Simulation summary

formula & space group & theory & remark & energy of mixing from InGa2Al3P6 and InGa2Al3As6 in the Cm structure [meV/atom] \\
\hline
Al3 As4 Ga2 In1 P2 & P1 & optB88-vdW & doubtful: it includes the strain energy of another functional's geometry & 4.096 \\